Simulation summary

| Formula | Space group | Method | Calculated band gap Eg [eV] |
|---|---|---|---|
| Ru3Pt | Pm-3m | r2SCAN | 0.00 |
| rutile-type calcium dibromide | - | HSE06@PBE | 5.69 |